DFT results

A Ca–Mg defect pair (Ca_Al–Mg_Al) in AlN (charge +1, spin 3/2, about Cs symmetry, nucleus: Al with 4 N at 1.86 to 1.91 Å, 3.91 Å from the atom with the most spin, mean of 2 alike) was studied in hybrid DFT (HSE06) (remark: a state with opposed spins is lower; the ground state is unsure; the isotropic part lacks core polarization), where its ²⁷Al Fermi contact coupling A_iso equals -9.31 MHz and its axial part b of the aluminum-27 hyperfine interaction (A∥ = A_iso + 2b) equals 0.32 MHz. Within DD-PBE0 on HSE06 geometries, interstitial Ir in alpha-Al2O3 (R-3c) (charge +2, spin 1/2, about Ci symmetry, nucleus: Al with 6 O at 1.81 to 2.09 Å, 2.87 Å from the atom with the most spin, mean of 2 alike) (remark: the isotropic part lacks core polarization) is found to have a ²⁷Al Fermi contact coupling A_iso of -3.29 MHz and an axial part b of the aluminum-27 hyperfine interaction (A∥ = A_iso + 2b) of 0.65 MHz.